Computed values

PaCa2H8 (Immm)
functional: r2SCAN meta-GGA
plasma frequency: 0.79 eV
RMS Fermi velocity: 1.18 ×10⁵ m/s
ρ0λ product: 138 ×10⁻¹⁶ Ω m²
smallest intraband plasma frequency: 0.24 eV
maximum plasma frequency: 1.06 eV
resistivity × MFP along the best axis: 66.1 ×10⁻¹⁶ Ω m²

Al3IrCa2 (R-3m)
functional: r2SCAN meta-GGA
atomic volume: 19.4 Å³/atom

Sc3FeGa5 (Amm2)
functional: r2SCAN meta-GGA
number of 3d electrons per scandium atom in filled states: 1.9
centre of gravity of the occupied Sc 3d states with respect to the Fermi energy: -1.81 eV
number of 3d electrons per iron atom in filled states: 6.8
centre of gravity of the occupied Fe 3d states with respect to the Fermi energy: -2.24 eV
number of 4s electrons per gallium atom in filled states: 1.1
centre of gravity of the occupied Ga 4s states with respect to the Fermi energy: -6.94 eV

InPt2Mg4Si (P-6m2)
functional: r2SCAN meta-GGA
atomic volume: 18.3 Å³/atom

Au3Ag3Mg10 (P-62m)
functional: r2SCAN meta-GGA
electronic density of states at the Fermi level N(EF): 0.29 per eV per atom

OsCs2Cl2F4 (Fmmm)
functional: r2SCAN+rVV10
Bader partial charge averaged over Cs sites: 0.91 e
Bader partial charge averaged over Os sites: 2.05 e
Bader partial charge averaged over Cl sites: -0.55 e
Bader partial charge averaged over F sites: -0.69 e

AuCa2Na3O6 (C2/m)
functional: r2SCAN meta-GGA
elastic tensor component C46: -4.1 GPa

MnCdO3 (R-3)
functional: r2SCAN+U
mh* (ab plane): 3.5 m₀
m*h,∥c: 2.9 m₀

GaMn3Zr2 (P6_3/mmc)
functional: r2SCAN meta-GGA
principal EFG component Vzz at the Zr site: -2.78 ×10²¹ V/m²
EFG asymmetry (Zr): 0.24
magnitude of the Zr quadrupole coupling constant: 11.8 MHz
frequency of the uppermost Zr NQR line: 3.51 MHz
principal EFG component Vzz at the Mn site: -3.02 ×10²¹ V/m²
EFG asymmetry (Mn): 0.59

Mn2NiTe2 (Ibam)
functional: r2SCAN+rVV10 shifted to the HSE06 gap
calculated optical absorption onset relative to Eg: 0.46 eV
E_onset (direct absorption, α = 10/μm): 1.72 eV
589 nm absorption coefficient due to k-conserving transitions: 33 per μm
photovoltaic efficiency limit of a 0.5 μm film from direct optical transitions: 15.9 %

CdCuF4 (I4/mcm)
functional: r2SCAN+U
largest sphere-integrated spin magnetic moment: 0.79 Bohr magnetons
total energy of the lowest non-AM ordering minus that of the lowest AM ordering: -1.1 meV per magnetic atom

Sr3In2Ge (Cmcm)
functional: r2SCAN meta-GGA
ΔEf: -0.62 eV/atom

Mg3Ti4(PO4)6 (P-1)
functional: r2SCAN+U
atomic volume: 11.3 Å³/atom

LiCl2 (P-1)
functional: r2SCAN+rVV10
conduction-band effective mass: 1.90 m₀

Ni2SbTe (P-3m1)
functional: r2SCAN+rVV10
volume-normalised absorption cross-section of a small spherical particle in water over 400–700 nm: 19 μm²/μm³
volume-normalised absorption cross-section of a small spherical particle in water over 700–1350 nm: 4.2 μm²/μm³

NaMo2P3O12 (C2)
functional: r2SCAN+U
calculated minimum direct band gap: 1.55 eV